Calculated properties

Crystal & Space group & Case & Method & Remark & Isotropic ¹⁹⁵Pt hyperfine coupling constant A$_{iso}$ [MHz] \\
\hline
Si & - & substitutional tin next to substitutional platinum, charge -1, spin 1/2, about C1 symmetry, nucleus: Pt with 3 Si at 2.31 Å and 1 Sn at 2.56 Å, part of the defect and with the most spin & DD-PBE0 on HSE06 geometries & transition-metal guests' couplings missed their lab check; sensitive to the k-mesh; much of the isotropic part may be the PAW potential's error; rough, as it's sensitive to the k-mesh; the orbital term is left out, and may be large & -183 \\
4H-SiC & P6$_{3}$mc, No. 186 & platinum-on-silicon substitution, 4H polytype, charge 0, spin 1, on the hexagonal site of Si, about Cs symmetry, nucleus: Pt with 4 C at 2.03 to 2.09 Å, part of the defect and with the most spin & PBEsol on HSE06 geometries & transition-metal guests' couplings missed their lab check; the ground state is unsure; much of the isotropic part may be the PAW potential's error; the orbital term is left out, and may be large & -264 \\